amorphous Ga-Zn-O with Ga:Zn = 2:1, O atom (bonded to 3 Ga; 2.37 Å from the defect) at interstitial H (charge -1; as a hydroxyl; nearest metals Zn at 2.2 Å, Zn at 2.5 Å, Ga at 2.5 Å, Ga at 2.7 Å and Ga at 2.7 Å) / LAK on r2SCAN geometries (remark: such values missed their lab check; a learned potential made the glass; the structure isn't a minimum in HSE06; metals trap two of the electrons; includes a lasting rearrangement of the glass) / ¹⁷O quadrupolar coupling constant C_Q: 4.91 MHz
non-crystalline In–Ga–Zn oxide with [In]:[Ga]:[Zn] = 3:1:1, O atom (bonded to 3 In and 1 Zn; 2.80 Å from the defect) at an O vacancy holding one H (charge -1; as H on metal; the missing O was bonded to 3 In and 1 Ga; nearest metals Ga at 1.6 Å, In at 1.8 Å, In at 2.3 Å, In at 2.7 Å and In at 3.4 Å) / r2SCAN (remark: such values missed their lab check; a learned potential made the glass; metals trap two of the electrons, and in HSE06 such forms are almost never as stable as charge +1) / ¹⁷O quadrupolar coupling constant C_Q: 2.27 MHz / quadrupolar asymmetry: 0.77
amorphous In-Ga-O with In:Ga = 1:5, O atom (of a hydroxyl; neighbours Ga at 1.82 Å (which has 4 O), Ga at 2.05 Å (6 O); H at 0.980 Å; 0.98 Å from the defect) at interstitial H (charge -1; as a hydroxyl; nearest metals Ga at 2.3 Å, Ga at 2.6 Å, In at 2.7 Å, Ga at 2.8 Å and Ga at 3.1 Å) / HSE06 on r2SCAN geometries (remark: such values missed their lab check; a learned potential made the glass; metals trap two of the electrons, and in HSE06 such forms are almost never as stable as charge +1) / ¹⁷O quadrupolar coupling constant C_Q: 6.09 MHz / quadrupolar asymmetry: 0.76
non-crystalline In–Ga–Zn oxide with [In]:[Ga]:[Zn] = 3:1:2, O atom (bonded to 1 In, 1 Ga and 1 Zn; 3.44 Å from the defect) at an O vacancy with one H 4.0 Å away (charge -1; as H on metal; the missing O was bonded to 2 In and 2 Zn; the metals nearest to the vacant site are In at 1.3 Å, In at 1.7 Å, In at 2.8 Å, Zn at 3.8 Å and Ga at 3.8 Å) / LAK on r2SCAN geometries (remark: such values missed their lab check; a learned potential made the glass; metals trap two of the electrons, and in HSE06 such forms are almost never as stable as charge +1) / ¹⁷O quadrupolar coupling constant C_Q: 5.53 MHz
amorphous In-Ga-Zn oxide (In:Ga:Zn = 3:2:1), O atom (bonded to 4 In at 2.17 to 2.23 Å), defect-free, quenched sample 8 / r2SCAN with semicore states (remark: such values missed their lab check; a learned potential made the glass) / ¹⁷O quadrupolar coupling constant C_Q: -2.13 MHz
non-crystalline In–Ga–Zn oxide with [In]:[Ga]:[Zn] = 1:4:1, O atom (neighbours Ga at 1.91 Å (which has 5 O), In at 2.06 Å (5 O), In at 2.15 Å (5 O); 3.54 Å from the defect) at an O vacancy (charge 0; the missing O was bonded to 1 In, 2 Ga and 1 Zn; nearest metals Ga at 1.5 Å, Zn at 1.8 Å, In at 2.3 Å, Ga at 2.8 Å and Zn at 3.1 Å) / LAK on r2SCAN geometries (remark: such values missed their lab check; a learned potential made the glass; the sign means little, as η is near 1) / ¹⁷O quadrupolar coupling constant C_Q: -3.47 MHz / quadrupolar asymmetry: 0.86
amorphous In-Ga-Zn oxide (In:Ga:Zn = 2:1:1), O atom (bonded to 2 In and 1 Ga; 2.76 Å from the defect) at an O vacancy (charge +2; the missing O was bonded to 2 Ga and 1 Zn; nearest metals Ga at 1.8 Å, Zn at 1.9 Å, Ga at 2.7 Å, Ga at 2.7 Å and Ga at 3.4 Å) / LAK on r2SCAN geometries (remark: such values missed their lab check; a learned potential made the glass) / ¹⁷O quadrupolar coupling constant C_Q: 5.38 MHz
non-crystalline In–Ga–Zn oxide with [In]:[Ga]:[Zn] = 2:1:3, O atom (bonded to 4 Zn; 2.96 Å from the defect) at interstitial H (charge -1; as H on metal; nearest metals Zn at 1.7 Å, Zn at 1.8 Å, Zn at 1.9 Å, Ga at 3.5 Å and In at 3.5 Å) / HSE06 on r2SCAN geometries (remark: such values missed their lab check; a learned potential made the glass; usually not the lowest form at this charge; includes a lasting rearrangement of the glass; the sign means little, as η is near 1) / ¹⁷O quadrupolar coupling constant C_Q: 1.94 MHz
amorphous In-Ga-Zn oxide (In:Ga:Zn = 1:3:6), O atom (bonded to 1 Ga and 3 Zn; to 1 Ga and 2 Zn without the defect; 2.61 Å from the defect) at an O vacancy (charge +2; the missing O was bonded to 1 In and 3 Zn; nearest metals Zn at 2.2 Å, Zn at 2.2 Å, Zn at 2.3 Å, In at 2.4 Å and Zn at 3.0 Å) / r2SCAN (remark: such values missed their lab check; a learned potential made the glass; includes a lasting rearrangement of the glass; the sign means little, as η is near 1) / ¹⁷O quadrupolar coupling constant C_Q: -3.88 MHz / quadrupolar asymmetry: 0.91
amorphous Ga-Zn-O with Ga:Zn = 1:5, O atom (bonded to 2 Ga and 2 Zn; to 2 Ga and 1 Zn without the defect; 2.33 Å from the defect) at an O vacancy holding two H (charge +2; as one H on metal and a hydroxyl; the missing O was bonded to 1 Ga and 3 Zn; nearest metals Ga at 1.8 Å, Zn at 1.9 Å, Zn at 2.5 Å, Ga at 3.2 Å and Zn at 3.2 Å) / LAK on r2SCAN geometries (remark: such values missed their lab check; a learned potential made the glass) / ¹⁷O quadrupolar coupling constant C_Q: -3.58 MHz
amorphous In-Zn-O with In:Zn = 1:2, O atom (bonded to 3 Zn at 1.86 to 1.90 Å), defect-free quenched configuration #6 / LAK on r2SCAN geometries (remark: such values missed their lab check; a learned potential made the glass; the sign means little, as η is near 1) / ¹⁷O quadrupolar coupling constant C_Q: -2.77 MHz
amorphous In-Zn-O with In:Zn = 1:5, O atom (bonded to 4 Zn; 3.04 Å from the defect) at an O vacancy (charge 0; the missing O was bonded to 2 In and 2 Zn; nearest metals Zn at 1.7 Å, In at 1.9 Å, In at 2.3 Å, Zn at 2.3 Å and Zn at 2.9 Å) / HSE06 on r2SCAN geometries (remark: such values missed their lab check; a learned potential made the glass; it may ionize in a larger cell) / ¹⁷O quadrupolar coupling constant C_Q: 5.45 MHz